Calculated properties

At the DFT (r2SCAN) level, ordered Ti0.5Zr0.5N (No. 123) shows a density of states N(E) averaged over approximately EF ± 0.2 eV of 0.411 states/eV per atom and a Fermi-surface average of vF of 7.424 10⁵ m/s.

According to PW91, Si3CGe2 (No. 156) has a density of states N(E) averaged over approximately EF ± 0.2 eV of 0.112 states/eV per atom.

According to PBE+D3, LuLaSn6 (No. 123) has a density of states N(E) averaged over approximately EF ± 0.2 eV of 0.519 states/eV per atom.

At the DFT (LDA) level, ordered Hf0.5Zr0.5SeTe (No. 6) shows a density of states N(E) averaged over approximately EF ± 0.2 eV of 0.218 states/eV per atom.

In experiments on ZrC (Fm-3m), the shear modulus is 172 GPa (single crystal, 298 K, carbon-deficient, C/Zr 0.94-0.89) and the Young's modulus is 400 GPa (298 K). According to DFT-PBEsol, zirconium(IV) carbide (No. 194) has a density of states N(E) averaged over approximately EF ± 0.2 eV of 0.105 states/eV per atom, a G_Hill of 64.07 GPa and a Hill-averaged Young's modulus of 172.2 GPa.

At the PBE+D3(BJ) level, VSnSe4 (No. 164) shows a density of states N(E) averaged over approximately EF ± 0.2 eV of 0.440 states/eV per atom, a spin polarization P close to the Fermi level of 69.60 % and a highest spin magnetic moment among all atomic sites of 1.328 μB.

At the DFT-PBE level, TaPbS2 (P63/mmc) shows a density of states N(E) averaged over approximately EF ± 0.2 eV of 0.338 states/eV per atom.

According to DFT-PBEsol, NbMoC2 (Pmm2) (+1% biaxial strain in the (001) plane) has a density of states N(E) averaged over approximately EF ± 0.2 eV of 0.627 states/eV per atom, a Fermi-surface average of vF of 3.706 10⁵ m/s, an E_strain of 4.570 meV per atom and a mean biaxial stress (tension positive) of 6.612 GPa.

According to PW91, LaGa2 (No. 191) (at the lattice parameters of YGa2) has a density of states N(E) averaged over approximately EF ± 0.2 eV of 0.605 states/eV per atom, a Fermi-surface average of vF of 4.302 10⁵ m/s, a G_Hill of 65.39 GPa, a Hill-averaged Young's modulus of 164.0 GPa, a second-order elastic constant C11 of 219.2 GPa and a second-order elastic constant C12 of 65.24 GPa.

According to PBEsol+D3(BJ), AgCuPdSn (No. 160) (3 GPa) has a density of states N(E) averaged over approximately EF ± 0.2 eV of 0.332 states/eV per atom.

According to DFT (r2SCAN), SrAl2Si2 (No. 164) has a density of states N(E) averaged over approximately EF ± 0.2 eV of 0.083 states/eV per atom.

According to AM05, SnCdSe2 (P4mm) has a density of states N(E) averaged over approximately EF ± 0.2 eV of 0.215 states/eV per atom and a Fermi-surface average of vF of 4.497 10⁵ m/s.

According to DFT-PBEsol, CsLa2CAs (No. 99) has a density of states N(E) averaged over approximately EF ± 0.2 eV of 0.573 states/eV per atom.

According to PBE+D3(BJ), CuIn2 (No. 164) (2 GPa) has a density of states N(E) averaged over approximately EF ± 0.2 eV of 0.323 states/eV per atom and a Fermi-surface average of vF of 11.15 10⁵ m/s.

According to RPBE, ZrW2Mo (P2/m) (+4.5% shear strain between [001] and [010]) has a density of states N(E) averaged over approximately EF ± 0.2 eV of 0.821 states/eV per atom, a Fermi-surface average of vF of 4.717 10⁵ m/s, an E_strain of 8.166 meV per atom and a shear stress of 3.296 GPa.

At the DFT-PBEsol level, Pb2HfNbO6 (No. 123) shows a density of states N(E) averaged over approximately EF ± 0.2 eV of 0.353 states/eV per atom.

At the DFT (LDA) level, argentic oxide (No. 131) (under biaxial strain of -1.6% in the (001) plane) shows a density of states N(E) averaged over approximately EF ± 0.2 eV of 0.465 states/eV per atom and a Fermi-surface average of vF of 3.445 10⁵ m/s.

At the DFT-PBE level, TiNb2N3 (No. 164) shows a density of states N(E) averaged over approximately EF ± 0.2 eV of 0.449 states/eV per atom.

At the DFT (r2SCAN) level, PdNiGe2 (Pmn21) (+0.5% uniaxial strain along [001]) shows a density of states N(E) averaged over approximately EF ± 0.2 eV of 0.307 states/eV per atom, an E_strain of 0.125 meV per atom and a uniaxial tensile stress (negative in compression) of 0.614 GPa.

According to DFT (LDA), Cu3Ag3Sn2 (No. 25) (under biaxial strain of +1% in the (001) plane) has a density of states N(E) averaged over approximately EF ± 0.2 eV of 0.261 states/eV per atom.

At the DFT-PBE level, Cd2AsCl (No. 166) shows a density of states N(E) averaged over approximately EF ± 0.2 eV of 0.208 states/eV per atom and a Fermi-surface average of vF of 5.582 10⁵ m/s.

At the DFT-PBE level, HfZr2Nb2N5 (No. 8) (uniaxial strain ε = +3% along [010]) shows a density of states N(E) averaged over approximately EF ± 0.2 eV of 0.322 states/eV per atom.

At the LAK level, AgFeO2 (R-3m) shows a density of states N(E) averaged over approximately EF ± 0.2 eV of 0.784 states/eV per atom, a Fermi-surface average of vF of 1.929 10⁵ m/s, a spin polarization P close to the Fermi level of 1.93 % and a highest spin magnetic moment among all atomic sites of 2.280 μB.

According to RPBE, WMo2 (Fmmm) (+0.75% biaxial strain in the (001) plane) has a density of states N(E) averaged over approximately EF ± 0.2 eV of 0.550 states/eV per atom and a Fermi-surface average of vF of 7.449 10⁵ m/s.